DFT results

tetragonal SnPd9Mg2 in P4/mmm, no. 123 was studied in r²SCAN, where its mean Bader charge (Mg) equals 1.62 e, its mean Bader charge (Pd) equals -0.46 e and its mean Bader charge (Sn) equals 0.90 e.

BaZn2Sb2 in Pnma was studied in r²SCAN+rVV10, where its mean Bader charge (Ba) equals 1.34 e, its mean Bader charge (Zn) equals 0.26 e and its mean Bader charge (Sb) equals -0.93 e.

Zr5Pt in Cmmm was studied in r²SCAN, where its mean Bader charge (Zr) equals 0.47 e and its mean Bader charge (Pt) equals -2.35 e.

Within r²SCAN, tetragonal InBiF4 in I41/amd, no. 141 is found to have a mean Bader charge (Bi) of 2.26 e, a mean Bader charge (In) of 0.97 e and a mean Bader charge (F) of -0.81 e.

Ca2Sc2CBi2 in I4/mmm was studied in r²SCAN, where its mean Bader charge (Ca) equals 1.39 e, its mean Bader charge (Sc) equals 1.62 e, its mean Bader charge (C) equals -2.26 e and its mean Bader charge (Bi) equals -1.88 e.

Sr2PdAg3Ga4 in P-4m2 was studied in r²SCAN, where its mean Bader charge (Sr) equals 1.42 e, its mean Bader charge (Pd) equals -0.79 e, its mean Bader charge (Ag) equals -0.67 e and its mean Bader charge (Ga) equals -0.01 e.

Within r²SCAN, Ba9Y2Si6O24 in R-3 is found to have a mean Bader charge (Ba) of 1.61 e, a mean Bader charge (Y) of 2.26 e, a mean Bader charge (Si) of 3.29 e and a mean Bader charge (O) of -1.62 e.

SrPd2Ge2 in P4/nmm was studied in r²SCAN, where its mean Bader charge (Sr) equals 1.41 e, its mean Bader charge (Pd) equals -0.69 e and its mean Bader charge (Ge) equals -0.02 e.

Within r²SCAN, monoclinic IrRhY4 in C2/c, no. 15 is found to have a mean Bader charge (Y) of 1.34 e, a mean Bader charge (Rh) of -2.23 e and a mean Bader charge (Ir) of -3.11 e.

Within r²SCAN, FeNiAs in Pm is found to have a mean Bader charge (Fe) of 0.67 e, a mean Bader charge (Ni) of -0.04 e and a mean Bader charge (As) of -0.63 e.

monoclinic Sc6AsSe5 in C2/m, no. 12 was studied in r²SCAN, where its mean Bader charge (Sc) equals 1.60 e, its mean Bader charge (As) equals -2.00 e and its mean Bader charge (Se) equals -1.52 e.

Within r²SCAN+rVV10, monoclinic MnSb4Se7 in Cm, no. 8 is found to have a mean Bader charge (Mn) of 1.17 e, a mean Bader charge (Sb) of 1.02 e and a mean Bader charge (Se) of -0.75 e.

Within r²SCAN, orthorhombic Sn2Pd3Ni in Ibam, no. 72 is found to have a mean Bader charge (Ni) of -0.14 e, a mean Bader charge (Pd) of -0.37 e and a mean Bader charge (Sn) of 0.63 e.

Within r²SCAN+rVV10, orthorhombic SnCsPS4 in Pnma, no. 62 is found to have a mean Bader charge (Cs) of 0.83 e, a mean Bader charge (Sn) of 1.14 e, a mean Bader charge (P) of 1.63 e and a mean Bader charge (S) of -0.90 e.

Within r²SCAN+rVV10, cubic Fr2PoCl6 in Fm-3m, no. 225 is found to have a mean Bader charge (Fr) of 0.89 e, a mean Bader charge (Po) of 1.99 e and a mean Bader charge (Cl) of -0.63 e.

Within r²SCAN, orthorhombic Ir3Co5 in Cmmm, no. 65 is found to have a mean Bader charge (Co) of 0.38 e and a mean Bader charge (Ir) of -0.63 e.

Ho5Ni2Sb in I4/mcm was studied in r²SCAN, where its mean Bader charge (Ho) equals 1.17 e, its mean Bader charge (Ni) equals -1.91 e and its mean Bader charge (Sb) equals -2.05 e.

Within r²SCAN, tetragonal TaInPdO6 in P42nm, no. 102 is found to have a mean Bader charge (Pd) of 1.60 e, a mean Bader charge (In) of 2.04 e, a mean Bader charge (Ta) of 3.04 e and a mean Bader charge (O) of -1.11 e.

monoclinic MnS3O9 in Cc, no. 9 was studied in r²SCAN+U, where its mean Bader charge (Mn) equals 1.67 e, its mean Bader charge (S) equals 3.51 e and its mean Bader charge (O) equals -1.36 e.

triclinic C4H14F2N2O10P2U2 in P-1, no. 2 was studied in r²SCAN+rVV10, where its mean Bader charge (F) equals -0.77 e.

triclinic TeSe2 in P1, no. 1 was studied in r²SCAN+rVV10, where its mean Bader charge (Te) equals 0.23 e and its mean Bader charge (Se) equals -0.11 e.

Within r²SCAN+rVV10, La4GeSe2S in Imma is found to have a mean Bader charge (La) of 1.58 e, a mean Bader charge (Ge) of -1.91 e, a mean Bader charge (Se) of -1.45 e and a mean Bader charge (S) of -1.53 e.

Within r²SCAN, monoclinic V2UNa3S6 in C2/m, no. 12 is found to have a mean Bader charge (Na) of 0.86 e, a mean Bader charge (U) of 2.11 e, a mean Bader charge (V) of 1.40 e and a mean Bader charge (S) of -1.25 e.

monoclinic Zn6Ti3Mg in P21/m, no. 11 was studied in r²SCAN, where its mean Bader charge (Mg) equals 1.55 e, its mean Bader charge (Ti) equals 1.04 e and its mean Bader charge (Zn) equals -0.78 e.